Simulation summary

| Compound | Symmetry | System | Theory | Remark | Result |
|---|---|---|---|---|---|
| Ba2BiTaO6 | R-3 | +1% biaxial strain in the (0001) plane | DFT-PBE | - | strain perpendicular to the (0001) plane -0.901 % |
| monoclinic Ge1 O8 Si2 Sn1 | C2 | - | DFT-r2SCAN | - | V/N 15.1 Å3/atom |
| monoclinic Ag1 Au3 Sn4 | P2/m | - | PET-OMat-S (machine-learned potential) | without LO-TO splitting | highest optical phonon frequency at Γ 177 1/cm |
| PbSb2O6 | R-3m | at 1.5 GPa | DFT-PBE | - | electron band mass 2.97 m_e |